First-principles data

an O vacancy near the interface of nitrided SiO2 on the polar faces of 4H-SiC, 2.3 Å into the amorphous SiO2 from interface 2, the C face, (000-1), of 4H-SiC against nitrided SiO2, at a site bonded to 2 Si
functional: HSE06 hybrid DFT
remark: one site in one model; a metastable level; this method missed its lab check
transition level above valence band of 4H-SiC (+1/0): 0.64 eV
transition level below conduction band of 4H-SiC (+1/0): 2.49 eV
transition level above valence band of amorphous SiO2 (+1/0): 2.93 eV
transition level below conduction band of amorphous SiO2 (+1/0): 4.54 eV